First-principles data

We ran HSE on an O atom (bonded to 3 Zr at 2.02 to 2.25 Å; 4.0 Å from the defect's centre; 4.8 Å into the amorphous ZrO2 from the interface) at interstitial H (charge -1; 2.0 Å into the amorphous ZrO2 from the interface) in a stack of a-ZrO2 on a-Al2O3 (remark: one small model of the interface) and found that its IAO atomic charge of oxygen in the electronic ground state is -0.79 e.
We ran HSE on an added O atom (bonded to 2 Si at 1.61 to 1.65 Å with an angle of 137°; 0.8 Å into the Si from the Si/SiO2 interface at the channel's upper face) at interstitial O (charge 0; 0.8 Å into the Si from the Si/SiO2 interface at the channel's upper face) in a stack of Si(001)/SiO2/HfO2 stack (remark: one small model of the interface) and found that its IAO atomic charge of oxygen in the electronic ground state is -0.91 e.
When an O atom (bonded to 1 Al at 1.82 Å, 1 Ga at 1.89 Å and 1 In at 2.08 Å; bonded to the added Al; 3.3 Å into the amorphous InGaZn4O7 from the interface) at Al on Zn's site with added H (charge +2; 3.6 Å into the amorphous InGaZn4O7 from the interface) in a stack of amorphous HfO2 on amorphous InGaZn4O7 is calculated with HSE (remark: one small model of the interface), the IAO atomic charge of oxygen in the electronic ground state is -0.86 e.
When an O atom (bonded to 2 Si at 1.61 to 1.63 Å with an angle of 148°; 2.1 Å from the defect's centre; at the Si0.75Ge0.25/SiO2 interface at the channel's lower face) at a Si dangling bond (backed by two Ge and one O) with added Cl (charge 0; 0.5 Å into the amorphous SiO2 from the Si0.75Ge0.25/SiO2 interface at the channel's lower face) in a stack of HfO2/SiO2 gate stack on Si0.75Ge0.25(001) biaxially strained to Si is calculated with HSE (remark: one small model of the interface; the alloy is an ordered stand-in), the IAO atomic charge of oxygen in the electronic ground state is -0.90 e.
When an O atom (bonded to 3 Al at 1.77 to 1.88 Å; 2.4 Å from the defect's centre; 2.7 Å into the amorphous Al2O3 from the interface) at an O vacancy (charge +2; 3.3 Å into the amorphous Al2O3 from the interface) in a stack of a-Al2O3 on a-In3GaZn2O8 is calculated with HSE (remark: one small model of the interface; includes a wider rearrangement of the stack), the IAO atomic charge of oxygen in the electronic ground state is -0.88 e.
When an O atom (bonded to 3 Hf at 2.05 to 2.14 Å; 0.4 Å from the defect's centre; 3.2 Å into the monoclinic HfO2 from the interface) at an O vacancy (charge +2; 3.5 Å into the monoclinic HfO2 from the interface) in a stack of amorphous SiO2 with a monoclinic HfO2(001) overlayer is calculated with HSE (remark: one small model of the interface; atoms move off their sites; the defect has rebonded away from its first site), the IAO atomic charge of oxygen in the electronic ground state is -0.78 e.
When an O atom (bonded to 1 H at 0.98 Å, 1 Si at 1.67 Å and 1 Hf at 2.35 Å; bonded to the added H; 0.5 Å into the amorphous SiO2 from the interface) at an O vacancy with added 2 H (charge +4; 0.7 Å into the amorphous SiO2 from the interface) in a stack of layer of (100)-oriented o-Hf0.5Zr0.5O2 with an amorphous SiO2 underlayer is calculated with HSE (remark: one small model of the interface; the alloy is an ordered stand-in; the passivant doesn't stay bonded at the defect), the IAO atomic charge of oxygen in the electronic ground state is -0.79 e.